DFT results

Compound	Theory	Mass per unit volume [g cm⁻³]	Energy above the lowest-energy combination of other phases [meV per atom]	Cohesive energy [eV/atom]	DOS(E_F) [per eV per atom]
B2 CeTe	PBE	7.60	136	4.64	4.44